Calculated properties

r2SCAN meta-GGA gives a-Co55B29P16 (remark: a learned potential made the glass) a dens. of 7.200 g/cm³, an average atomic coordination of 10.6, a bond length (mean) of 2.300 Å and a ΔEf of -0.113 eV/atom.
r2SCAN+rVV10 predicts that a-Hf0.53Si0.47O1.405N0.396 (remark: a learned potential made the glass) has a dens. of 6.208 g/cm³, a Young's modulus of 120 GPa, an average cation coordination number of 5.07, a bond length (mean) of 1.950 Å and a ΔEf of -2.86 eV/atom.
r2SCAN+rVV10 gives amorphous Ge20Sb15Te37Se28 (remark: a learned potential made the glass) a dens. of 5.177 g/cm³, a Young's modulus of 18.1 GPa, an average atomic coordination of 2.61, a bond length (mean) of 2.625 Å and a ΔEf of -0.0643 eV/atom.
r2SCAN+rVV10 predicts that amorphous Si56Al44 oxynitride with 17% N (remark: a learned potential made the glass) has a dens. of 2.714 g/cm³, a Young's modulus of 114 GPa, an average cation coordination number of 4.09, a bond length (mean) of 1.723 Å and a ΔEf of -2.67 eV/atom.
r2SCAN+rVV10 gives a-Si0.93Zr0.07O0.348N1.101 (remark: a learned potential made the glass) a dens. of 3.145 g/cm³, a Young's modulus of 204 GPa, an average cation coordination number of 4.11, a bond length (mean) of 1.765 Å and a ΔEf of -1.49 eV/atom.
r2SCAN meta-GGA predicts that amorphous Co63B24W13 (remark: a learned potential made the glass) has a dens. of 10.44 g/cm³, an average atomic coordination of 12.0, a bond length (mean) of 2.427 Å and a ΔEf of 0.0557 eV/atom.
r2SCAN+rVV10 gives amorphous 50SiO2·25GeO2·25ZnO (remark: a learned potential made the glass) a dens. of 3.194 g/cm³, a Young's modulus of 56.2 GPa, an average cation coordination number of 3.99, a bond length (mean) of 1.740 Å and a ΔEf of -2.35 eV/atom.
r2SCAN+rVV10 predicts that amorphous 59Y2O3·41Al2O3 (remark: a learned potential made the glass) has a dens. of 4.447 g/cm³, a Young's modulus of 125 GPa, an average cation coordination number of 5.55, a bond length (mean) of 2.138 Å and a ΔEf of -3.60 eV/atom.
r2SCAN+rVV10 predicts that amorphous 79.5ZnO·20.5In2O3 (remark: a learned potential made the glass) has a dens. of 6.092 g/cm³, a Young's modulus of 94.6 GPa, an average cation coordination number of 4.61, a bond length (mean) of 2.053 Å and a ΔEf of -1.62 eV/atom.
r2SCAN+rVV10 predicts that amorphous Si66B25Li9 oxide (remark: a learned potential made the glass) has a dens. of 2.165 g/cm³, a Young's modulus of 52.6 GPa, an average cation coordination number of 3.70, a bond length (mean) of 1.596 Å and a ΔEf of -2.85 eV/atom.
r2SCAN+rVV10 predicts that amorphous Hf70Al24Zr6 oxide (remark: a learned potential made the glass) has a dens. of 8.114 g/cm³, a Young's modulus of 158 GPa, an average cation coordination number of 6.04, a bond length (mean) of 2.057 Å and a ΔEf of -3.62 eV/atom.
r2SCAN+rVV10 predicts that amorphous 45.5SnO2·34.7ZnO·15Al2O3·4.8Ga2O3 (remark: a learned potential made the glass) has a dens. of 5.526 g/cm³, a Young's modulus of 121 GPa, an average cation coordination number of 5.05, a bond length (mean) of 1.977 Å and a ΔEf of -2.08 eV/atom.
r2SCAN+rVV10 gives a-Ge25Te27Se48 (remark: a learned potential made the glass) a dens. of 4.559 g/cm³, a Young's modulus of 14.9 GPa, an average atomic coordination of 2.54, a bond length (mean) of 2.476 Å and a ΔEf of -0.105 eV/atom.
r2SCAN meta-GGA predicts that amorphous Fe74B16Co10 (remark: a learned potential made the glass) has a dens. of 7.533 g/cm³, an average atomic coordination of 12.3, a bond length (mean) of 2.492 Å and a ΔEf of 0.0357 eV/atom.
r2SCAN+rVV10 predicts that amorphous 68Ta2O5·32La2O3 (remark: a learned potential made the glass) has a dens. of 7.374 g/cm³, a Young's modulus of 84.1 GPa, an average cation coordination number of 6.27, a bond length (mean) of 2.173 Å and a ΔEf of -3.29 eV/atom.
r2SCAN meta-GGA predicts that Co76Ta14Zr10 amorphous alloy (remark: a learned potential made the glass) has a dens. of 10.21 g/cm³, an average atomic coordination of 12.3, a bond length (mean) of 2.639 Å and a ΔEf of 0.00835 eV/atom.
r2SCAN+rVV10 predicts that amorphous Al65La25Sr10 oxide (remark: a learned potential made the glass) has a dens. of 4.193 g/cm³, a Young's modulus of 94.7 GPa, an average cation coordination number of 5.11, a bond length (mean) of 2.121 Å and a ΔEf of -3.38 eV/atom.
r2SCAN+rVV10 predicts that amorphous 30.7Al2O3·40.5SiO2·28.8HfO2 (remark: a learned potential made the glass) has a dens. of 4.458 g/cm³, a Young's modulus of 119 GPa, an average cation coordination number of 4.75, a bond length (mean) of 1.846 Å and a ΔEf of -3.22 eV/atom.
r2SCAN+rVV10 gives a-Si0.63Al0.25Ba0.12O0.952N0.535 (remark: a learned potential made the glass) a dens. of 3.213 g/cm³, a Young's modulus of 113 GPa, an average cation coordination number of 4.48, a bond length (mean) of 1.963 Å and a ΔEf of -2.35 eV/atom.
r2SCAN+rVV10 predicts that amorphous Zr75Ba14Al11 oxide (remark: a learned potential made the glass) has a dens. of 5.246 g/cm³, a Young's modulus of 119 GPa, an average cation coordination number of 6.43, a bond length (mean) of 2.238 Å and a ΔEf of -3.59 eV/atom.
r2SCAN meta-GGA predicts that Ta60Ir40 amorphous alloy (remark: a learned potential made the glass) has a dens. of 18.13 g/cm³, an average atomic coordination of 12.4, a bond length (mean) of 2.900 Å and a ΔEf of -0.386 eV/atom.
r2SCAN+rVV10 predicts that amorphous 50Al2O3·50La2O3 (remark: a learned potential made the glass) has a dens. of 5.029 g/cm³, a Young's modulus of 101 GPa, an average cation coordination number of 5.62, a bond length (mean) of 2.226 Å and a ΔEf of -3.50 eV/atom.